Simulation summary

* InMnF3 (space group Ama2), (100) surface, 6.1 Å film: PBEsol (remark: not the ground state) ionization energy 4.86 eV
* GeSi13 (space group Cm), Ga substituting for Si (site 7 of 7), 1 in 65: r2SCAN+rVV10 (remark: doubtful) substitutional energy 0.45 eV
* (110)-oriented Y2CuGa surface (space group Fm-3m), 12.3 Å thin film: r2SCAN+SOC E_vac − E_F 3.55 eV
* Ca2Pt2SiGe (space group P21): r2SCAN+D3(BJ)+SOC computed energy band gap 0.00 eV
* NbMoN2 (space group Pmma), neutral N interstitial, 32-atom cell: HISS density of electronic states g(E) within roughly 0.4 eV on either side of the Fermi level 0.271 states/eV per atom
* (001)-oriented TiNb2Ru6Al3 surface (space group Immm), 6.5 Å thin film: HSE12s computed energy band gap 0.00 eV
* (110)-oriented V2Mo surface (space group I4/mmm), 8.5 Å thin film: r2SCAN E_vac − E_F 4.75 eV
* TiGe2 (space group P6222), (0001) surface, 11.3 Å film: r2SCAN surface formation energy 1.59 J m⁻²
* Co3NiCu10 (space group C2): EAM (force field) shear sound speed (polycrystalline) 2.550 km/s, elastic-constant Debye temperature T_D 374.8 K
* (001)-oriented scandium(III) selenide surface (space group Fddd), 17.1 Å thin film: HSE06 ionization energy 5.75 eV
* (10-10)-oriented Co2AuCuSn4 surface (space group P-3m1), 10.5 Å thin film: HSE06 E_vac − E_F 4.36 eV
* Fe10Si, (100)-oriented film, ~10 Å thick, outermost Fe replaced by Ru: optPBE-vdW net spin moment 1.93 μB per atom
* ScAgZn2 (space group Fm-3m), neutral Ag vacancy (V_Ag), simulation box of 32 atoms: AM05 density of electronic states g(E) within roughly 0.4 eV on either side of the Fermi level 0.442 states/eV per atom
* Tl2SeBr6 (space group I4/m): HSE06 computed energy band gap 2.70 eV
* MoAlB4 (space group Immm), substitutional S impurity at the B site (S_B), on 1 of 16 sublattice sites: HSE06 density of electronic states g(E) within roughly 0.4 eV on either side of the Fermi level 0.178 states/eV per atom
* TiMo8 (space group C2/m), (100) surface, 18.0 Å film: HSE06 E_vac − E_F 3.97 eV